According to r2SCAN, Zr at the Σ5 (210)[001] symmetric tilt grain boundary in fcc Rh (most stable site, one solute atom per 0.81 nm²) has a r$_{min}$(Zr–Rh) measured from the solute of 2.68 Å, a Bader charge on the Zr solute atom of 1.77 e and an atomic volume of the Zr solute (Voronoi) of 16.3 Å³.